First-principles data

Zn6Ni6Y [Immm, #71]
functional: r2SCAN
lightness (L*): 83
a*: 2
b*: 8
C*ab: 8

HgPtCs2 [P-3m1, #164]
functional: r2SCAN
lightness (L*): 58
a*: 4
b*: -2
C*ab: 5

Al4Cu3Pd [P4/mmm, #123]
functional: r2SCAN
lightness (L*): 87
a*: -1
b*: 2
C*ab: 2

Ga5AgSc3 [P-62m, #189]
functional: r2SCAN
lightness (L*): 79
a*: 1
b*: 0.00
C*ab: 1

CrPd3S4 [P-43m, #215]
functional: r2SCAN
lightness (L*): 66
a*: 0.00
b*: -5
C*ab: 5

Ag4SnSb [P4mm]
functional: r2SCAN
lightness (L*): 82
a*: -2
b*: -5
C*ab: 5

HfOsGe [P-62m]
functional: r2SCAN
lightness (L*): 74
a*: -4
b*: -3
C*ab: 5

GaZn2CuSe4 [R3m, #160]
functional: r2SCAN
lightness (L*): 53
a*: -2
b*: -3
C*ab: 4

PtRh2V [Ama2, #40]
functional: r2SCAN
lightness (L*): 88
a*: -1
b*: 0.00
C*ab: 1

GaZnAgSc [F-43m, #216]
functional: r2SCAN
lightness (L*): 78
a*: 1
b*: 10
C*ab: 10

IrMg4Sr [Pmma, #51]
functional: r2SCAN
lightness (L*): 80
a*: 5
b*: 5
C*ab: 7

Ga4Ba3Ge4 [C2/m, #12]
functional: r2SCAN
lightness (L*): 74
a*: 0.00
b*: 0.00
C*ab: 0.00